Simulation summary

DD-PBE0 on HSE06 geometries gives C<sub>O</sub>–H<sub>i</sub> in alpha-Al<sub>2</sub>O<sub>3</sub> (space group R-3c) (charge 0, spin 1/2, about C1 symmetry, nucleus: O with 4 Al at 1.87 to 1.99 Å, 2.7 Å from the atom with the most spin) a Fermi contact hyperfine coupling a<sub>iso</sub> of ¹⁷O of -23.4 MHz, a ¹⁷O anisotropic hfi parameter (A∥ − a)/2 of -6.23 MHz, a quadrupolar coupling constant χ of oxygen-17 of 2.29 MHz and an atomic spin population (Voronoi partitioning) of 0.035 electrons.
PBE0-D3(BJ)//ωB97X-D3(BJ) gives the gas-phase dissociative electron attachment e⁻ + Si(SiH3)Cl3 → SiCl3 + SiH3⁻ (remark: not checked against measurements) a thermochemical threshold at 0 K of 1.88 eV.
r²SCAN on r²SCAN+rVV10 geometries predicts that a Cl atom (in Cl3W; bonded to W, and to 2 Mo of the surface; Cl-W 2.44 Å, Cl-surface Mo 2.60 to 2.65 Å) of the adsorbed product of the step WCl4* → WCl3* + Cl* (earlier: WCl5 dissociates at its bond to Cl) on bare Mo(110) (coverage 0.89 per nm²) (remark: the product may have lower forms) has a Cl Bader charge (ground state) of -0.65 e, a Cl Bader charge (core-hole state, incl. hole charge) of -0.12 e and a change in adsorbate Bader electron population from the ground state to the core-hole state (overestimates electron transfer) of 0.68.
r2SCAN meta-GGA predicts that a free-standing [001] NW (diameter 0.47 nm) of NiSi (space group Pnma) (wire stoichiometry Ni<sub>4</sub>Si<sub>4</sub>, 8 atoms in the 1D unit cell) (remark: not checked against measurements; magnetic here, unlike the bulk, perhaps spuriously) has a formation energy per atom relative to the parent bulk crystal at 0 K of 1.368 eV per atom and an energy relative to bulk, normalised to the nominal surface area (T = 0 K) of 2.15 J m-2.